Simulation summary

Hf3Zr3C [P1, #1] by DFT (LDA) (remark: doubtful: it includes the strain energy of another functional's geometry) → E_mix (ref. Hf6C and Zr6C, both P-31m) 5.376 meV/atom